DFT results

We ran r2SCAN+rVV10 on KC9 (space group C2/m) and found that its mean atomic volume is 12.6 Å3/atom.
When MnFe2B4 (space group Immm) is calculated with r2SCAN meta-GGA, the mean atomic volume is 7.9 Å3/atom.
When CrSb3 (space group Im-3) is calculated with r2SCAN meta-GGA, the mean atomic volume is 27.1 Å3/atom.
We ran r2SCAN meta-GGA on MnFe7C (space group I-4m2) and found that its mean atomic volume is 11.3 Å3/atom.
We ran r2SCAN meta-GGA on Ca2BN2(N3) (space group P2/m) and found that its mean atomic volume is 14.7 Å3/atom.
We ran DFT (PBE) on Cs3Lu2Cl9 (space group R3m) and found that its mean atomic volume is 35.2 Å3/atom.
We ran r2SCAN meta-GGA on Tm3Lu3AuBi2 (space group P-62m) and found that its mean atomic volume is 26.9 Å3/atom.
When LiBa3N (space group P63/mmc) is calculated with r2SCAN+rVV10, the mean atomic volume is 40.0 Å3/atom.
We ran r2SCAN meta-GGA on LiGaRh4O8 (space group F-43m) and found that its mean atomic volume is 10.9 Å3/atom.
When TaCoB (space group Pnma) is calculated with DFT (PBE), the mean atomic volume is 10.9 Å3/atom.
When C5H3NCl4 (space group P1) (no spin) is calculated with r2SCAN+D4, the mean atomic volume is 16.2 Å3/atom.
When NaAgS (space group P4/nmm) is calculated with r2SCAN meta-GGA, the mean atomic volume is 20.9 Å3/atom.